When gaseous RuOI (name: iodooxoruthenium) is calculated with PBE0-D3(BJ)//ωB97X-D3(BJ) (remark: the doublet is spin-contaminated, so the true gap may differ much; a ground state's spin is unsure), the ΔEel(quartet → doublet) is 0.19 eV.
When an O atom (bonded to 1 In and 2 Ga; 3.87 Å from the defect) at an O vacancy holding two H (charge +2; as one H on metal and a hydroxyl; the missing O was bonded to 1 In, 1 Ga and 2 Zn; nearest metals Ga at 1.7 Å, Zn at 2.1 Å, Zn at 2.3 Å, In at 2.8 Å and Ga at 3.5 Å) in amorphous multicomponent oxide with In, Ga and Zn cations in a mole ratio of 1:3:2 is calculated with LAK on r2SCAN geometries (remark: such values missed their lab check; a learned potential made the glass), the electric quadrupole coupling constant C_Q of the O-17 nucleus is 3.94 MHz.
We ran r2SCAN+rVV10 on a WS2 multilayer made of 4 monolayers ordered AbA, BaB, AcA, CaC from bottom to top (sites lettered from the bottom, anions in capitals) (remark: not checked against measurements) and found that its layer 1 contribution to the CBM (layers counted from the bottom) is 23 %, its layer 2 contribution to the CBM (layers counted from the bottom) is 43 %, its layer 3 contribution to the CBM (layers counted from the bottom) is 25 % and its layer 4 contribution to the CBM (layers counted from the bottom) is 10 %.
We ran r²SCAN on an In atom (bonded to 6 O; 3.74 Å from the defect) at an O vacancy holding two H (charge +2; as one H on metal and a hydroxyl; the missing O was bonded to 1 In and 2 Ga; nearest metals Ga at 1.7 Å, Ga at 2.2 Å, In at 2.4 Å, In at 3.2 Å and Ga at 3.4 Å) in amorphous InGaO_x (In/Ga = 3/1) (remark: such values missed their lab check, which had only other elements; a learned potential made the glass; includes a lasting rearrangement of the glass) and found that its C_Q (e²qQ/h) of ¹¹⁵In is -230 MHz and its quadrupolar asymmetry is 0.51.
We ran ωB97M-V//ωB97X-D3(BJ) on gaseous NbO(OMe)⁻ (quartet, anion of: methoxooxoniobium) (remark: the doublet is spin-contaminated, so the true gap may differ much; a ground state's spin is unsure) and found that its ΔEel(quartet → doublet) is 0.07 eV.
We ran DD-PBE0 on r2SCAN geometries on an added Na atom in a-SiOCN (11% H) (charge +1, mean over cells) (remark: not checked against measurements; the glass is a bond-switching model) and found that its Em for migration 10 Å away from the lowest-energy site is 0.86 eV.
We ran PBE0-D3(BJ) on the gas-phase reaction Cu(OiPr) → CuH + Me2CO and found that its transition-state imaginary wavenumber (magnitude) is 814 cm⁻¹, its transition-state C-H bond length (bond being broken) is 1.519 Å, its transition-state Cu-O bond length (bond being broken) is 1.945 Å and its length of the incipient Cu-H bond at the first-order saddle point is 1.600 Å.
We ran r2SCAN+rVV10 on rock salt GaN with Mg on 16.7% of the cation sites and Si on 16.7% of the cation sites (stress-free, one quasi-random Ga32Mg8Si8N48 cell) and found that its V per cation is 18.26 Å³.
When an N atom (bonded to 3 Ga at 1.97 to 2.02 Å and 1 Al at 2.04 Å; 2.6 Å from the defect's centre; 0.7 Å into the Al0.25Ga0.75N from the interface at the N face (000-1) of Al0.25Ga0.75N) at an O vacancy (charge +2; 1.1 Å into the amorphous Al2O3 from the interface at the N face (000-1) of Al0.25Ga0.75N) in a stack of Al2O3 on Al0.25Ga0.75N(0001) is calculated with HSE06 ΔSCF (remark: atoms' shifts narrowly missed their lab check; one small model of the interface; the glass has partly ordered; includes a wider rearrangement of the stack; not converged with the cell's size), the ΔEB(N 1s) with respect to the mean EB inside the Al0.25Ga0.75N without the defect is 0.55 eV.
When the vacancy-N pair (Vac_Zn–N_O) in B4 ZnO (charge -2, spin 1/2, about Cs symmetry, nucleus: O with 4 Zn at 1.95 to 2.03 Å, 3.06 Å from the atom with the most spin, mean of 2 alike) is calculated with DD-PBE0 on HSE06 geometries, the a_iso(¹⁷O) is -12.4 MHz, the ¹⁷O anisotropic HFCC A_aniso (A∥ = A_iso + 2A_aniso) is -3.26 MHz, the ¹⁷O quadrupole coupling constant is 0.59 MHz and the net spin within the atom's Voronoi cell is 0.018 electrons.
We ran LAK on r2SCAN geometries on an O atom (bonded to 2 In and 1 Zn at 1.94 to 2.07 Å) in underdense amorphous InGaZnO4 of density 5.53 g/cm³ (defect-free, quenched sample 5) (remark: such values missed their lab check; a learned potential made the glass) and found that its electric quadrupole coupling constant C_Q of the O-17 nucleus is 4.33 MHz.
We ran r2SCAN-D4/SMD//B3LYP-D4 on the reaction of aqueous HF plus H3O⁺ that breaks the Zr–N bond in a Zr(OH)3-NHZr(OH)3 cluster representing the oxidized surface of zirconium nitride (3 further explicit waters, etchant at 1 mol/L, its parts already together, a path on which the metal first binds the new group) (remark: this method missed its lab check; the change with temperature is unreliable; rough, as its top isn't a saddle; the metal has fewer neighbors than in many solids, so may react far more easily than its film; the metal may hold too few waters; ωB97M-V's barriers on metals are below measured ones; forms with a further bridge, which can be much lower, were left out) and found that its log10 of the pseudo-first-order Eyring rate constant per bond in s⁻¹ at 80 °C and 1 mol/L preassociated etchant is 5.0.
When an O atom (neighbours Ga at 2.03 Å (which has 5 O), In at 2.03 Å (4 O), In at 2.27 Å (5 O), In at 2.28 Å (5 O); 2.56 Å from the defect) at an O vacancy holding one H (charge +1; as H on metal; the missing O was bonded to 4 In; nearest metals In at 2.0 Å, In at 2.3 Å, In at 2.5 Å, In at 2.7 Å and In at 3.6 Å) in amorphous multicomponent oxide with In, Ga and Zn cations in a mole ratio of 2:1:1 is calculated with LAK on r2SCAN geometries (remark: such values missed their lab check; a learned potential made the glass), the electric quadrupole coupling constant C_Q of the O-17 nucleus is -2.01 MHz and the quadrupolar asymmetry is 0.44.
When P_N at the 180° (11-20) domain wall in wurtzite AlN (the armchair inversion boundary, charge 0, one defect per 107 Å² of wall) is calculated with r2SCAN+rVV10, the shortest bond distance around P at the energetically preferred domain-wall site is 2.18 Å, the Bader charge of P at its most stable site at the domain wall is -2.37 e, the d_min(P) in the preferred domain is 2.18 Å and the Bader charge on P in the energetically favoured domain is -2.37 e.
When monoclinic NbCl5 [C2/m] is calculated with r2SCAN+rVV10//rev-vdW-DF2 (remark: has imaginary modes; on a k-mesh that can miss the band edges), the theoretical Eg is 2.44 eV. In experiments on it, the band gap is 2.7 eV.
We ran HSE06-D3(BJ)//r2SCAN+rVV10 on the reaction Ge2H6(g) → GeH3* + GeH3* (dissociative adsorption; the two halves go to facing atoms of two dimer rows) at whichever two nearby dimer atoms give the lowest path (bare Si and bare Si) on clean Si(001)-(2×1) surface, εxx = εyy = +1.5% (2.44 nm² cell) (remark: not checked against measurements; the path was followed in a higher electronic state) and found that its product energy referenced to the separated reactants is -2.48 eV.
When Ru-site Nb at the (111) ISF in cubic Ru [Fm-3m] is calculated with r2SCAN (VASP), the Bader charge on Nb at the site closest to the fault plane is 1.3 e, the minimum Nb–Ru separation for the site nearest the fault plane is 2.654 Å, the distance of the Nb atom from its nominal position when occupying the site nearest the fault plane is 0.01 Å, the net atomic charge of Nb from Bader analysis, far from the fault is 1.3 e, the minimum Nb–Ru distance far from the fault plane is 2.714 Å and the off-center displacement of Nb far from the fault is 0.00 Å.
When W on Hf's site in HfZrO4 [Pc] (net spin 2 μB at charge -2 and 1 μB at charge -3) is calculated with HSE06 (remark: one charge is never the lowest (negative U); the host also self-traps holes; such values missed their lab check), the emission linewidth at 0 K for hole capture by the -3 charge state is 0.41 eV.
When the gas-phase reaction IrCl2 → IrCl + Cl is calculated with a collision-limit estimate on ωB97M-V//PBE0-D3(BJ) (remark: not checked against measurements; spin-orbit coupling is treated only roughly), the maximum possible log10 k∞ at 200 °C, k∞ in s⁻¹ is -26.6, the maximum possible log10 k∞ at 300 °C, k∞ in s⁻¹ is -19.0 and the maximum possible log10 k∞ at 400 °C, k∞ in s⁻¹ is -13.7.
We ran rev-vdW-DF2 on SiH3Cl on Ni-terminated δ-Ni2Si(100), axes b < a < c and found that its ΔZPE of adsorption is -0.02 eV, its total net Bader charge summed over the adsorbate atoms is -0.08 e, its ΔΦ_ads at an area of 1.05 nm² per adsorbate is -0.09 eV and its highest harmonic wavenumber of the adsorbate is 2175 cm⁻¹.
We ran HSE06 ΔSCF on r2SCAN+rVV10 geometries on an O atom (bonded to O, and to Si of the surface) of intact adsorbed O2 on bare β-Si3N4(0001) (coverage 0.67 per nm²) (remark: its lab check passed, but had no case like this; the surface is metastable, as it has a lower form; at best metastable, as a reacted form is lower; less sure, as electrons probably drifted into a level that the hole pulls down) and found that its O 1s XPS binding energy referred to the vacuum level of the surface before adsorption and calibrated to a single measured peak is 537.30 eV.
When a Cl atom (bonded to Hf of the surface) of reacted HCl (split into Cl (on Hf) and H (on O)) on hydroxylated (-111) face of monoclinic-phase HfO2 bearing 2.3 terminal and 2.3 bridging OH groups per square nanometer (coverage 0.76 per nm²) is calculated with HSE06 ΔSCF on r2SCAN+rVV10 geometries (remark: its lab check passed, but had no case like this; other products may be lower), the Cl 2p3/2 XPS binding energy referred to the vacuum level of the surface before adsorption and calibrated to a single measured peak is 202.85 eV.
We ran r²SCAN on the Σ55 (756)[11-2] symmetric tilt grain boundary in fcc Al and found that its radius of the largest empty sphere, measured to the nearest atom center is 2.35 Å.
We ran transition-state theory on optB88-vdW//r2SCAN+rVV10 (no better than guessing on published processes) on the initial uptake of WCl5 after the inhibitor aniline (100 Pa; a full layer wherever it stays) on clean TiN(100) vs. a-SiO2 with 4.1 OH/nm² (precursor at 10 Pa) (remark: r2SCAN+rVV10 missed its lab check on sticking probabilities; first steps on ideal surfaces, not a film's selectivity; one patch of a glass that a learned potential made; the limits are for a further step that takes 1 s or no time; the slab has a lower form; this approach missed its lab check on selectivity; uptake on TiN(100) is rough) and found that its lower bound on log10 of the TiN(100):SiO2 uptake-rate ratio at 250 °C is -16.4, its lower bound on log10 of the TiN(100):SiO2 uptake-rate ratio at 400 °C is -16.4, its lower bound on log10 of the TiN(100):SiO2 uptake-rate ratio at 550 °C is -16.1, its upper limit of log10 of the uptake rate on TiN(100) over that on SiO2 at 250 °C is 0.1, its upper limit of log10 of the uptake rate on TiN(100) over that on SiO2 at 400 °C is 0.7 and its upper limit of log10 of the uptake rate on TiN(100) over that on SiO2 at 550 °C is 1.2.